Simulation summary

With r2SCAN+U, we obtain for orthorhombic AlMnF5 (Immm) a density of 3.44 g/cm³. In experiments on AlMnF5 (Ama2), the density is 3.52 g/cm³ (pycnometry).